Computed values

formula & symmetry & system & measured & theory & theoretical electronic band gap [eV] \\
\hline
lead-tin yellow type I (SnPb$_{2}$O$_{4}$) & P4$_{2}$/mbc, No. 135 & -2.4% equibiaxial strain in (100) & - & PBEsol0 & 3.88 \\
YLiNCl & R3m, No. 160 & - & - & DFT-r2SCAN & 3.90 \\
4H-ZnS & - & +1.6% equibiaxial strain in (0001) & unstrained ZnS (4H, P63mc): band gap 3.85 eV & AM05 & 2.34 \\
HfSiO$_{4}$ & Cmmm, No. 65 & - & HfSiO4 (amorphous): band gap 6.0 eV & DFT (LDA) & 1.81 \\
tetragonal CdCuPb2O4 & No. 123 & at 6 GPa & - & DFT-PBE & 0.00 \\
PtS$_{2}$ & - & ultrathin sheet & - & DFT-PBE & 1.76 \\
gray antimony (Sb) & - & [11$\bar{2}$0] axis strained uniaxially by -2% & unstrained Sb (amorphous): band gap 0.1 eV & DFT-PBE & 0.00 \\
Ba2Zr2Ti3O12 & R-3 & - & - & AM05 & 2.96 \\
InGaBi$_{2}$S$_{6}$ & P$\bar{6}$m2, No. 187 & [0001] axis strained uniaxially by +3% & - & HSE06@PBE & 1.06 \\
Li$_{2}$CS$_{3}$ & C2/m, No. 12 & - & - & HSE06@PBE & 1.67 \\
ordered Hf$_{0.75}$Ti$_{0.25}$O$_{2}$ & Amm2, No. 38 & - & - & HSEsol & 4.23 \\
Ti$_{2}$PbSrS$_{6}$ & P4/mmm, No. 123 & under an applied pressure of 1 GPa & - & DFT (LDA) & 0.00 \\